First-principles data

Q: What does r2SCAN give for the Si vacancy next to a P substitutional on Ge (VSi–PGe) in zinc blende Si0.5Ge0.5 in F-43m (an ordered alloy, net spin 2 μB at charge -1 and 1 μB at charge -2) (remark: the spin is unsure; such values missed their lab check)?
A: The Franck–Condon energy EFC in final charge state -1, from the ground-state geometry of initial charge state -2 is 0.13 eV, the Huang–Rhys factor for lattice relaxation after the charge-state change -2 → -1, evaluated in charge state -1 is 8.9, the effective phonon energy at charge -1, -1/-2 configuration coordinate is 14 meV, the Franck–Condon energy EFC in final charge state -2, from the ground-state geometry of initial charge state -1 is 0.10 eV, the Huang–Rhys factor for lattice relaxation after the charge-state change -1 → -2, evaluated in charge state -2 is 7.2 and the effective phonon energy at charge -2, -1/-2 configuration coordinate is 14 meV.

Q: What does DD-r²SCAN give for a H interstitial next to a Ba substitutional on Hf (H_i–Ba_Hf) in monoclinic hafnium(IV) oxide (in its lowest form at each charge) (remark: not checked against measurements)?
A: The transition level ε(-/3-) measured from the VBM is 4.82 eV, the pressure coefficient of ε(-1/-3) − EV is 16 meV/GPa and the d(EC − ET)/dp, -1/-3 level is -8 meV/GPa.

Q: What does r²SCAN-D4/SMD//B3LYP-D4 give for the aqueous TaO(OH)2-OTaO(OH)2 + H3PO4 reaction (Ta–O cleavage, Ta2O5 cluster model) (2 further explicit waters, etchant at 1 mol/L, a path on which the metal first binds the new group) (remark: this method missed its lab check; includes the metal's uptake of water; the metal may hold too few waters; forms with a further bridge, which can be much lower, were left out)?
A: The ΔG of the reactant complex vs. separated reactants (25 °C) is -62.6 kJ mol⁻¹, the free energy of the Ta–O bond-forming transition state TS1 relative to the isolated reactants at 25 °C is -58.9 kJ mol⁻¹, the G_rel of the 1st intermediate (intact bond, new metal-bound group other than H2O, T = 25 °C, referenced to separated reactants) is -96.7 kJ mol⁻¹, the Gibbs free energy change ΔG on going from the separated reactants to the second TS (Ta–O bond formation) at 25 °C is -97.0 kJ mol⁻¹, the free energy of intermediate 2, with the bond unbroken and a new non-aqua ligand on the metal centre, relative to the isolated reactants at 25 °C is -120.2 kJ mol⁻¹ and the G_rel of the 3rd TS (Ta-O bond-breaking step, T = 25 °C, zero at isolated reactants) is -48.9 kJ mol⁻¹.

Task: estimate the r²SCAN+rVV10 result for the band of the rock of CH3 bonded to C (mixed with the twist of CH2 bonded to C and S; the higher in wavenumber of 2 such; one mode per cell) at the reacting site after the step EtSH → SEt* + H* (EtSH dissociates at a bond to H) on bare Ru(0001) (1.0 nm² cell) (remark: not checked against measurements; the product may have lower forms).
Answer: out-of-plane IR intensity per cell 0.3 km/mol

Q: What does PBE0-D3(BJ) on r²SCAN+rVV10 geometries give for the reaction P-O + CH3OH → P-OCH3 + H-O of one molecule with one P-O bond in BPSG (Si28B6P4O75 model, Si:B:P = 14:3:2) (at one 1.57 Å bond picked as typical, with the attacked P bonded to 4 O, and the leaving O to 1 P and 1 Si at an angle of 163° to the bond) (remark: the glass is a bond-switching model; the highest of 2 saddles; the H passes by way of another atom; a higher saddle may lie on the way)?
A: The theoretical Eg(Γ) at the transition state is 6.95 eV.

Q: What does RPBE on r²SCAN geometries give for a Bi substitutional on Si (BiSi) in tungsten silicide in I4/mmm (rich limits set by the pure elements or spontaneous vacancies, ignoring other compounds) (remark: not checked against measurements; may not be converged with the cell's size)?
A: The solution energy of Bi under W-rich conditions, relative to bulk Bi is 4.08 eV and the solution energy of Bi under Si-rich conditions, relative to bulk Bi is 4.54 eV.

Task: estimate the harmonic transition-state theory on r²SCAN+rVV10//rev-vdW-DF2 result for the reaction SiH4* → SiH3* + H* on Mo(110) precovered with 6.2 I per nm² (1.12 nm² cell) (remark: the same calculation in rev-vdW-DF2 missed its lab check on clean surfaces' barriers; an adsorbed state may be short-lived; the saddle is mainly another motion than the bond's breaking).
Answer: lg(k_rev/s⁻¹) at 300 °C, site-normalised, unit coverages 0.9

Q: What does HSE06 give for the O vacancy next to a Si-on-Hf antisite (VO–SiHf) in hafnium(IV) silicate in I41/amd (charge +1, spin 1/2, about Cs symmetry, nucleus: Si with 5 O at 1.69 to 1.98 Å and 1 Si at 2.54 Å, part of the defect, 4.28 Å from the atom with the most spin) (remark: this charge is never the stable one; the isotropic part lacks core polarization)?
A: The isotropic hyperfine interaction with the ²⁹Si nucleus is -0.10 MHz and the axial spin-dipolar term b of the ²⁹Si A-tensor (A∥ = a_iso + 2b) is -0.40 MHz.